Calculations on the reaction HfCl4 → HfCl3* + Cl* (opening one of the surface's Si-O bonds) on dehydrated surface of amorphous SiO₂ bearing strained, exposed Si centers and 1.4 free OH groups per square nanometer (A = 1.45 nm² per cell) with optB88-vdW//r2SCAN+rVV10 (remark: r2SCAN+rVV10 missed its lab check on barriers; a higher saddle may lie on the way; one patch of a glass that a learned potential made; the slab has a lower form) yield an activation barrier (from the adsorbed state) of 0.39 eV and a transition-state energy (relative to the separated reactants) of -0.86 eV.
Calculations on the etch step (*Si)GeF3 + H2O(g) → *SiH + GeF3(OH)(g) (H2O breaking the last Ge-Si back bond) on H-Si(111) surface with each top Si atom singly terminated (simulation cell of 1.15 nm²) with rev-vdW-DF2//r2SCAN+rVV10 (remark: r2SCAN+rVV10 missed its lab check on barriers) yield an activation barrier (from the adsorbed state) of 2.18 eV, a transition-state energy (relative to the separated reactants) of 1.90 eV, a reverse barrier (from the adsorbed products) of 1.53 eV and an overall barrier (largest rise from any state to a later one, desorption included) of 2.18 eV.